Within r2SCAN-D4//ωB97X-D3(BJ), dissociative electron attachment to gas-phase Ni(CO)2(N2) producing Ni(CO)(N2)⁻ and CO (remark: not checked against measurements; the double hybrid and the other functionals disagree) is found to have a thermodynamic threshold (T = 0 K) of 0.93 eV.
Within CCSD(T)//ωB97X-D3(BJ), the gas-phase ion-pair dissociation e⁻ + HfF4 → HfF3⁺ + F⁻ + e⁻ (remark: not checked against measurements) is found to have a thermodynamic threshold (T = 0 K) of 11.64 eV.
Within ωB97M-V//ωB97X-D3(BJ), the gas-phase ion-pair formation e⁻ + Ta(NtBu)(NEt2)3 → Ta(NEt2)3⁺ + NtBu⁻ + e⁻ (remark: not checked against measurements) is found to have a thermodynamic threshold (T = 0 K) of 10.64 eV.
Within PBE0-D3(BJ)//ωB97X-D3(BJ), the gas-phase dissociative ionization e⁻ + W(iPr)F5 → WF5 + iPr⁺ + 2 e⁻ (remark: not checked against measurements) is found to have a thermodynamic threshold (T = 0 K) of 9.18 eV.
dissociative electron ionisation of an isolated SnI2 molecule giving neutral SnI, I⁺ and 2 outgoing electrons was studied in B2GP-PLYP-D3(BJ)//ωB97X-D3(BJ) (remark: not checked against measurements), where its thermodynamic threshold (T = 0 K) equals 12.97 eV.
Within B2GP-PLYP-D3(BJ)//ωB97X-D3(BJ), the gas-phase dissociative ionization e⁻ + VO(OMe) → V(OMe)⁺ + O + 2 e⁻ (remark: not checked against measurements) is found to have a thermodynamic threshold (T = 0 K) of 13.04 eV.
the gas-phase dissociative electron attachment e⁻ + AlH2Cl → AlH2 + Cl⁻ was studied in CCSD(T)//ωB97X-D3(BJ) (remark: not checked against measurements), where its thermodynamic threshold (T = 0 K) equals 1.62 eV.
the gas-phase electron-impact dissociative ionization e + SbH2(NH2) → SbH2⁺ + NH2 + 2e was studied in PBE0-D3(BJ)//ωB97X-D3(BJ) (remark: not checked against measurements), where its thermodynamic threshold (T = 0 K) equals 11.21 eV.
Within CCSD(T)//ωB97X-D3(BJ), the gas-phase dissociative ionization e⁻ + Co(OMe) → Co + OCH3⁺ (rearranged) + 2 e⁻ (remark: not checked against measurements; a ground state's spin is unsure) is found to have a thermodynamic threshold (T = 0 K) of 10.36 eV.
the gas-phase ion-pair formation e⁻ + BH2(OSiMe3) → BH2⁺ + OSiMe3⁻ + e⁻ was studied in ωB97M-V//ωB97X-D3(BJ) (remark: not checked against measurements), where its thermodynamic threshold (T = 0 K) equals 11.84 eV.
the gas-phase dissociative ionization e⁻ + SiH3(CH2tBu) → SiH2(CH2tBu) + H⁺ + 2 e⁻ was studied in PBE0-D3(BJ)//ωB97X-D3(BJ) (remark: not checked against measurements), where its thermodynamic threshold (T = 0 K) equals 17.34 eV.
Within r2SCAN-D4//ωB97X-D3(BJ), the gas-phase dissociative ionization e⁻ + GeMe3(NEtMe) → GeMe2(NEtMe) + CH3⁺ + 2 e⁻ (remark: not checked against measurements) is found to have a thermodynamic threshold (T = 0 K) of 13.10 eV.
Within ωB97M-V//ωB97X-D3(BJ), the gas-phase dissociative electron attachment e⁻ + Ta(CF3)Cl4 → Ta(CF3)Cl3⁻ + Cl (remark: not checked against measurements) is found to have a thermodynamic threshold (T = 0 K) of 1.30 eV.
dissociative electron ionisation of an isolated CoHCl molecule giving neutral CoH, Cl⁺ and 2 outgoing electrons was studied in PBE0-D3(BJ)//ωB97X-D3(BJ) (remark: not checked against measurements), where its thermodynamic threshold (T = 0 K) equals 17.00 eV.
Within r2SCAN-D4//ωB97X-D3(BJ), e + ZnS → Zn+ + S- + e (ion-pair production, gas phase) (remark: not checked against measurements) is found to have a thermodynamic threshold (T = 0 K) of 8.83 eV.
Within r2SCAN-D4//ωB97X-D3(BJ), dissociative electron capture by gaseous BrNO to form atomic oxygen and NBr⁻ (a loose cluster of fragments) (remark: not checked against measurements) is found to have a thermodynamic threshold (T = 0 K) of 4.41 eV.
Within PBE0-D3(BJ)//ωB97X-D3(BJ), the electron-attachment-induced fragmentation of vapor-phase MoF5(SH) into MoF4(SH)⁻ and neutral F (remark: not checked against measurements) is found to have a thermodynamic threshold (T = 0 K) of 0.08 eV.
the gas-phase dissociative ionization e⁻ + GaCl3(OH2) → GaCl2(OH2) + Cl⁺ + 2 e⁻ was studied in B2GP-PLYP-D3(BJ)//ωB97X-D3(BJ) (remark: not checked against measurements), where its thermodynamic threshold (T = 0 K) equals 17.21 eV.
Within ωB97M-V//ωB97X-D3(BJ), the gas-phase dissociative ionization e⁻ + TiF4(thf) → TiF4 + THF⁺ + 2 e⁻ (thf: tetrahydrofuran) (remark: not checked against measurements) is found to have a thermodynamic threshold (T = 0 K) of 9.96 eV.
Within r2SCAN-D4//ωB97X-D3(BJ), electron-impact dissociative attachment of AsO2F gas forming AsOF and O⁻ (remark: not checked against measurements) is found to have a thermodynamic threshold (T = 0 K) of 1.32 eV.
the electron-attachment-induced fragmentation of vapor-phase SnCl2(OH)2 into SnCl(OH)2⁻ and neutral Cl was studied in r2SCAN-D4//ωB97X-D3(BJ) (remark: not checked against measurements), where its thermodynamic threshold (T = 0 K) equals 0.28 eV.
Within B2GP-PLYP-D3(BJ)//ωB97X-D3(BJ), the gas-phase dissociative electron attachment e⁻ + AlMe(NH2)2 → Al(NH2)2⁻ + CH3 (remark: not checked against measurements) is found to have a thermodynamic threshold (T = 0 K) of 2.60 eV.
Within B2GP-PLYP-D3(BJ)//ωB97X-D3(BJ), the gas-phase dissociative ionization e⁻ + HfCp2H2 → HfCpH2⁺ + Cp + 2 e⁻ (remark: not checked against measurements) is found to have a thermodynamic threshold (T = 0 K) of 11.41 eV.
the gas-phase ion-pair formation e⁻ + GeCl2I2 → GeClI2⁺ + Cl⁻ + e⁻ was studied in CCSD(T)//ωB97X-D3(BJ) (remark: not checked against measurements), where its thermodynamic threshold (T = 0 K) equals 7.87 eV.
dissociative electron attachment to gas-phase BCl3(OH2) producing BCl3⁻ and H2O was studied in CCSD(T)//ωB97X-D3(BJ) (remark: not checked against measurements), where its thermodynamic threshold (T = 0 K) equals -0.31 eV.
Within B2GP-PLYP-D3(BJ)//ωB97X-D3(BJ), electron-impact dissociative attachment of FeF3 gas forming FeF2 and F⁻ (remark: not checked against measurements) is found to have a thermodynamic threshold (T = 0 K) of 0.01 eV.
dissociative electron attachment to gas-phase Co(NH2)2 producing Co(NH2)⁻ and NH2 was studied in CCSD(T)//ωB97X-D3(BJ) (remark: not checked against measurements), where its thermodynamic threshold (T = 0 K) equals 2.65 eV.
Within CCSD(T)//ωB97X-D3(BJ), the gas-phase dissociative electron attachment e⁻ + W(O)Me2 → W(O)Me + CH3⁻ (remark: not checked against measurements; a ground state's spin is unsure) is found to have a thermodynamic threshold (T = 0 K) of 3.16 eV.
Within ωB97M-V//ωB97X-D3(BJ), the process e⁻ + AlH(NH2) → AlH + NH2⁻ (dissociative attachment, gas phase) (remark: not checked against measurements) is found to have a thermodynamic threshold (T = 0 K) of 2.25 eV.
Within CCSD(T)//ωB97X-D3(BJ), the gas-phase dissociative ionization e⁻ + GeH2(OH)2 → GeH2(OH) + OH⁺ + 2 e⁻ (remark: not checked against measurements) is found to have a thermodynamic threshold (T = 0 K) of 17.46 eV.
the gas-phase ion-pair formation e⁻ + TaF5(C2H4) → TaF4(C2H4)⁺ + F⁻ + e⁻ was studied in ωB97M-V//ωB97X-D3(BJ) (remark: not checked against measurements), where its thermodynamic threshold (T = 0 K) equals 9.65 eV.
the gas-phase dissociative electron attachment e⁻ + InMeF(dmp) → InMeF + dmp⁻ (dmp: 3-dimethylaminopropyl) was studied in B2GP-PLYP-D3(BJ)//ωB97X-D3(BJ) (remark: not checked against measurements), where its thermodynamic threshold (T = 0 K) equals 3.43 eV.